First-principles data

When a surface W atom (bonded to H and 10 W, and to C of the adsorbate; level with the adsorbate-free surface's top heavy atom; one of 4 alike) beside the adsorbed product of the step ZnEt* → Zn* + Et* (earlier: ZnEt2 dissociates at its bond to Et) on bare W(110) (coverage 0.88 per nm²) is calculated with PBEsol ΔSCF on r2SCAN+rVV10 geometries (remark: its lab check passed, but had no case like this; the product may have lower forms), the core-level W 4f7/2 binding energy (from the Fermi level, calibrated to one measured line) is 31.23 eV and the core-level W 4f7/2 binding-energy shift (relative to the substrate's own line) is -0.16 eV.

We ran r2SCAN ΔSCF on a W atom (bonded to 2 Al at 2.56 to 2.61 Å and 10 W at 2.64 to 3.25 Å; in the electrode's outer plane) in a stack of a-Al₂O₃ with W(110) top and bottom electrodes (remark: atoms' shifts narrowly missed their lab check; one small model of the interface; the stack has a lower, rebuilt form) and found that its core-level W 4f7/2 binding energy (from the Fermi level, calibrated to one measured line) is 30.45 eV and its core-level W 4f binding-energy shift (relative to the mean line inside the electrode) is -0.65 eV.

We ran PBEsol ΔSCF on r2SCAN+rVV10 geometries on a W atom (in F4W; bonded to 4 F, and to Rh of the surface) of the adsorbed product of the step WF5* → WF4* + F* (earlier: WF6 dissociates at its bond to F) on adsorbate-free Rh (111) facet (coverage 1.01 per nm²) (remark: its lab check passed, but had no case like this; its calibration, in a metal, may not carry over; the product may have lower forms; less sure for a transition metal in a compound) and found that its core-level W 4f7/2 binding energy (from the Fermi level, calibrated to one measured line) is 33.92 eV.

We ran PBEsol ΔSCF on r2SCAN geometries on a W atom (bonded to 2 O at 1.96 to 2.19 Å and 8 W at 2.71 to 3.31 Å; bonded to the added O; in the electrode's outer plane) at interstitial O (1.3 Å outside the electrode's outer plane) in a stack of monoclinic-phase HfO₂(010) capacitor with W(110) electrodes and 5.6 excess O atoms per nm² (remark: atoms' shifts narrowly missed their lab check; one small model of the interface) and found that its core-level W 4f7/2 binding energy (from the Fermi level, calibrated to one measured line) is 31.72 eV, its core-level W 4f binding-energy shift (relative to the mean line inside the electrode without the defect) is 0.58 eV, its initial-state part of the W 4f shift (relative to the mean line inside the electrode without the defect) is 0.71 eV and its final-state (screening) part of the W 4f shift (relative to the mean line inside the electrode without the defect) is -0.13 eV.